Simulation summary

According to PET-MAD-S 1.6 (machine-learned potential), Pb4SSeTe2 [Pmm2, #25] (+1.6% biaxial strain in (001), no Poisson relaxation) has a strain energy Es of 4.739 meV atom⁻¹ and a direction-averaged in-plane stress σip (positive for tension) of 1.440 GPa.
At the DFT (r2SCAN) level, In2Ga3As5 [Imm2, #44] (ε_biax = -0.8% in the (001) plane) shows a strain energy Es of 1.041 meV atom⁻¹ and a direction-averaged in-plane stress σip (positive for tension) of -0.814 GPa.
At the SevenNet-0 (machine-learned potential) level, HfWN [P31m, #157] (+2.4% biaxial strain in (11-20), no Poisson relaxation) shows a strain energy Es of 25.50 meV atom⁻¹ and a direction-averaged in-plane stress σip (positive for tension) of 11.41 GPa.
At the SevenNet-0 (machine-learned potential) level, Co4NiAl5 [P4/m, #83] (-3.6% biaxial strain in (001), no Poisson relaxation) shows a strain energy Es of 40.43 meV atom⁻¹ and a direction-averaged in-plane stress σip (positive for tension) of -16.82 GPa.